We ran PBEsol on CdCuSb2 [Amm2] and found that its lowest optical phonon frequency at Γ (imaginary shown as negative) is 58.72 cm⁻¹. When InBiSb2S6 [R3m] is calculated with SevenNet-l3i5+D3(BJ) (machine-learned potential), the lowest optical phonon frequency at Γ (imaginary shown as negative) is 26.16 cm⁻¹.